DFT results

Within r²SCAN, orthorhombic CuSrO2 (+2% uniaxial strain along [010]) is found to have a volume of 14 Å³ per atom.

Within LDA, Sc6Al2O (Fm-3m) is found to have a density of states within about 0.2 eV of the Fermi level of 0.886 states/eV per atom.

Within HSE06, Sn4CuAuNi2 (P-3m1) is found to have a density of states within about 0.2 eV of the Fermi level of 0.285 states/eV per atom.

Cu3AgPd2 (I4/mmm) was studied in r²SCAN+D3(BJ), where its computed band gap equals 0.0 eV.

Within SevenNet-0 (machine-learned potential), BeCd7S6Se2 (P3m1) is found to have a volume of 26 Å³ per atom.

MnF3 (Pm-3m) (spins alternating (001) planes) was studied in PBEsol, where its lattice constant a equals 3.839 Å, its density equals 3.284 g/cm³ and its mean distance to the nearest neighbour equals 1.918 Å. Experimentally, MnF3 (triclinic, distorted rhombohedral, P-1) has a density of 3.66 g/cm³ (powder, X-ray diffraction).

Zn2CuBa (Cmcm) (+3% biaxial strain in the (100) plane) was studied in r²SCAN (remark: doubtful: the average over energy may be far from the value at the Fermi level itself, and can even change the other way), where its density of states within about 0.2 eV of the Fermi level equals 0.420 states/eV per atom.

Cd2Ni3Pt3 (Pmmm) (no spin) was studied in HSE06 (remark: doubtful: it includes the strain energy of another functional's geometry), where its energy relative to the ferromagnetic start equals 534.0 meV per Ni atom.

Within HSE06, LiTiRhPb (F-43m) is found to have a volume of 16 Å³ per atom.

RuTl2Cl2Br4 (C2/m) (-1.5% biaxial strain in the (010) plane) was studied in SOGGA, where its net magnetic moment equals 0.2 μB per atom.

CuTa (P4/nmm) was studied in MACE-MPA-0 (machine-learned potential) (remark: without LO-TO splitting), where its highest zone-center phonon frequency equals 206 cm⁻¹.

Within optB88-vdW, Al3In2AsSb4 (R3m) is found to have a volume of 31 Å³ per atom.

Within r²SCAN, AgAuBa (C2/m) (-2.25% uniaxial strain along [100], other dimensions held) is found to have a density of states within about 0.2 eV of the Fermi level of 0.379 states/eV per atom, an energy relative to the unstrained cell of 3.494 meV/atom and a uniaxial stress, positive in tension of -1.651 GPa.

Within HSE06+D3(BJ), AgSbS16F6 (C2/c) (at 1.5 GPa) is found to have a lowest optical phonon at the zone centre (negative if imaginary) of 29.43 cm⁻¹.

Within PBEsol+DMFT, NiPt5Co4 (P4/mmm) (at 1.5 GPa) is found to have a largest lasting moment of a d shell in the paramagnet of 1.407 μB, a largest instantaneous moment of a d shell of 1.853 μB and a mass enhancement of the quasiparticles of 2.938.

Within WC, cubic ZrBaO3 is found to have a mean electron effective mass of 0.47 electron masses.

NiCo4RhCu2 (P4/mmm) (on the lattice of Ir2RhCo4Ni) was studied in HSE06, where its net magnetic moment equals 1.2 μB per atom.

Within evGW@r²SCAN, Zn3Cd2MgS6 (P3m1) (+2% biaxial strain in the (11-20) plane, other dimensions held) is found to have a computed band gap of 2.9 eV.

ZnHgCd2S4 (Cm) was studied in PBEsol, where its formation energy equals -0.5 eV per atom.

CuMg3N (Pm-3m) was studied in HSE06, where its density of states within about 0.2 eV of the Fermi level equals 0.251 states/eV per atom, its shear modulus (Hill average) equals 51.04 GPa, its Young's modulus (Hill average) equals 126.1 GPa, its elastic constant C11 equals 143.2 GPa, its elastic constant C12 equals 47.30 GPa and its elastic constant C44 equals 53.20 GPa.

Within PBEsol, ordered CoS0.25Se0.75 (Pmn2_1) is found to have a volume of 15 Å³ per atom.

PtSnS3Te (P3m1) (-0.8% uniaxial strain along [11-20]) was studied in r²SCAN+rVV10, where its volume equals 23 Å³ per atom.

K2CaSe2 (P-3m1) (+1.6% biaxial strain in the (10-10) plane) was studied in LDA, where its mean electron effective mass equals 0.24 electron masses.

NbGdO4 (C2/c) (+3% biaxial strain in the (001) plane) was studied in PBEsol, where its net magnetic moment equals 1.2 μB per atom.